Calculated properties

hydroxylated monoclinic HfO2(001) surface (7.6 bridging OH/nm²), C atom (in C7H12HfNO; bonded to H, 2 C and Hf; one of 5 alike) of the adsorbed product of the step O-Hf(C5H5)(NMe2)2* + H2O → O-Hf(C5H5)(NMe2)(OH)* + HNMe2 (earlier: HfCp(NMe2)3 binds at O-H and loses NMe2 as HNMe2), coverage 0.95 per nm² / r2SCAN on r2SCAN+rVV10 geometries (remark: the product may have lower forms) / ground-state Bader charge of C: -0.17 e / Bader charge of C with the core hole (hole charge included): -1.27 e / adsorbate Bader electron gain in the core-hole state (overstates charge transfer): 0.18 / max–min spread in initial-state C 1s chemical shifts among like atoms: 0.09 eV
bare (0001)-oriented β-Si3N4 surface, C atom (bonded to 3 H and N; one of 6 alike) of intact adsorbed HfCp(NMe2)3, coverage 0.67 per nm² / r2SCAN on r2SCAN+rVV10 geometries (remark: the surface is metastable, as it has a lower form; partly dissociated, with a bond stretched by over 18%; at best metastable, as a reacted form is lower) / ground-state Bader charge of C: 0.38 e / Bader charge of C with the core hole (hole charge included): -0.74 e / adsorbate Bader electron gain in the core-hole state (overstates charge transfer): 0.21 / max–min spread in initial-state C 1s chemical shifts among like atoms: 0.47 eV
Ta(110) (clean surface), C atom (bonded to 3 H and C) of intact adsorbed EtOH, coverage 0.81 per nm² / r2SCAN on r2SCAN+rVV10 geometries (remark: at best metastable, as a reacted form is lower) / ground-state Bader charge of C: 0.02 e / Bader charge of C with the core hole (hole charge included): -1.14 e / adsorbate Bader electron gain in the core-hole state (overstates charge transfer): 0.39
uncovered (111) face of CoSi2 with a terminal silicon–cobalt–silicon trilayer, C atom (in CH3; bonded to 3 H, and to Si of the surface) of reacted InMe3 (split into CH3In (on Co and Si), CH3 (on Co and Si) and CH3 (on Si)), coverage 0.91 per nm² / r2SCAN on r2SCAN+rVV10 geometries (remark: other products may be lower) / ground-state Bader charge of C: -0.67 e / Bader charge of C with the core hole (hole charge included): -1.37 e / adsorbate Bader electron gain in the core-hole state (overstates charge transfer): 0.48
(101) surface of α-cristobalite SiO2 bearing 2.4 trimethylsiloxy and 2.4 OH groups per square nanometer, C atom (in a molecule with no bond to the surface; bonded to 3 H and C; 2.2 Å above the adsorbate-free surface's top heavy atom) of intact adsorbed Hf(MeCp)2Me(OMe), coverage 0.61 per nm² / r2SCAN on r2SCAN+rVV10 geometries (remark: one of several forms of this termination) / ground-state Bader charge of C: 0.04 e / Bader charge of C with the core hole (hole charge included): -1.13 e / adsorbate Bader electron gain in the core-hole state (overstates charge transfer): 0.04
4H-SiC [P63mc], As on Si's site next to Mg on Si's site, 4H polytype, charge -1, on the Si site with 4 C at 1.88 to 1.89 Å / DFT (r2SCAN) / Bader atomic charge at a single C site (distance to defect centre: 3.5 Å): -2.76 e / average net Bader charge of 3 silicon atoms at a distance of 4.1 Å from the defect centre: 2.75 e / Bader atomic charge at a single Si site (distance to defect centre: 4.6 Å): 2.75 e
Si(100)-(2×1), with one H on each dimer atom, C atom (in C2HCoO2; bonded to O and Co; one of 2 alike) of the adsorbed product of the step Si-H* + CoCp(CO)2 → Si-Co(CO)2* + CpH, coverage 0.85 per nm² / r2SCAN on r2SCAN+rVV10 geometries (remark: the product may have lower forms) / ground-state Bader charge of C: 0.94 e / max–min spread in initial-state C 1s chemical shifts among like atoms: 0.09 eV
Co(0001) (clean surface), C atom (bonded to 2 H and 2 C; one of 2 alike) of intact adsorbed BuNH2, coverage 1.19 per nm² / r2SCAN on r2SCAN+rVV10 geometries (remark: the hole is probably overscreened in this small cell) / Bader charge of C with the core hole (hole charge included): -1.09 e / adsorbate Bader electron gain in the core-hole state (overstates charge transfer): 0.35